Q: What does DFT-PBEsol give for orthorhombic Y-Rh-Au-Cu compound YRhAuCu in Pmmm?
A: The resistivity at 300 K is 7 μΩ cm.

Task: estimate the DFT-PBEsol result for HfWRuC in P-6m2.
Answer: resistivity at 300 K 31 μΩ cm

Q: What does DFT-PBEsol give for cubic Hf-Ni-Ga compound HfNi<sub>2</sub>Ga in Fm-3m?
A: The resistivity at 300 K is 62 μΩ cm.

Q: What does DFT-r2SCAN give for tetragonal Mg-Sc-Hf compound MgScHf in P4/nmm?
A: The resistivity at 300 K is 39 μΩ cm.

Task: estimate the DFT-r2SCAN result for orthorhombic vanadium nickel silicide (VNiSi) in Imma (with the lattice vectors of NbNiSi).
Answer: resistivity at 300 K 63 μΩ cm

Q: What does DFT-r2SCAN give for trigonal Pt-Ir compound PtIr<sub>2</sub> in P-3m1?
A: The resistivity at 300 K is 8 μΩ cm.

Task: estimate the DFT-r2SCAN result for orthorhombic Sc-Ru-Ga compound Sc<sub>2</sub>Ru<sub>3</sub>Ga in Cmmm (with the lattice vectors of Sc<sub>2</sub>Ru<sub>3</sub>Sn).
Answer: resistivity at 300 K 23 μΩ cm

Task: estimate the DFT-r2SCAN result for trigonal cobalt aluminum germanide (Co<sub>2</sub>AlGe<sub>2</sub>) in P-3m1 (with the lattice vectors of Co<sub>2</sub>AlSi<sub>2</sub>).
Answer: resistivity at 300 K 9 μΩ cm

Q: What does DFT-r2SCAN give for hexagonal hafnium vanadium nitride (Hf<sub>3</sub>VN<sub>4</sub>) in P-6m2 (with the lattice vectors of Hf<sub>3</sub>NbN<sub>4</sub>)?
A: The resistivity at 300 K is 130 μΩ cm.

Task: estimate the DFT-r2SCAN result for RhPdZn2 in P4/mmm.
Answer: resistivity at 300 K 4 μΩ cm

Q: What does DFT-PBEsol give for tetragonal Zr-Ag-Al compound Zr<sub>2</sub>AgAl in I4/mmm?
A: The resistivity at 300 K is 27 μΩ cm.

Q: What does DFT-PBEsol give for trigonal W<sub>3</sub>TiC<sub>2</sub>Si<sub>2</sub> in P3m1?
A: The resistivity at 300 K is 58 μΩ cm.